When N-site O complexed with Si-site P in beta-Si3N4 (0 charge state, on the 3-fold coordinated N site (N–Si = 1.73 Å)) is calculated with r2SCAN (remark: such values missed their lab check), the defect-induced change in the 1s binding energy of one nitrogen atom 1.7 Å from the center of the defect (initial-state model, relative to the perfect crystal) is 0.37 eV, the N 1s binding-energy shift from the defect-free crystal in the initial-state approximation (average of 2 atoms 1.8 Å from the defect center) is 0.25 eV, the defect-induced change in the 1s binding energy of one nitrogen atom 3.1 Å from the center of the defect (initial-state model, relative to the perfect crystal) is 0.05 eV, the N 1s binding-energy shift from the defect-free crystal in the initial-state approximation (average of 2 atoms 3.4 Å from the defect center) is 0.01 eV, the defect-induced change in the 1s binding energy of one nitrogen atom 3.6 Å from the center of the defect (initial-state model, relative to the perfect crystal) is 0.03 eV and the defect-induced change in the 1s binding energy of one nitrogen atom 4.0 Å from the center of the defect (initial-state model, relative to the perfect crystal) is -0.03 eV.